We ran PET-MAD-S 1.6 (machine-learned potential) on SrMgHg2Al2 intermetallic [C2/m, No. 12] and found that its volume is 23.1 Å³ per atom.